DFT results

Crystal & Space group & System & Method & Result \\
\hline
Rb$_{2}$KTlI$_{4}$ & P2/m & +2.4% uniaxial strain along [100] & r²SCAN & longest Tl–X distance (X = first-shell neighbor) 3.579 Å; average strain perpendicular to the loading direction -0.852 % \\
Ag$_{3}$Tl$_{2}$BiO$_{6}$ & C2/m & -0.8% biaxial strain in the (100) plane & HSE06 & longest Tl–X distance (X = first-shell neighbor) 2.297 Å; ε$_{zz}$ (z normal to the (100) plane) 1.085 % \\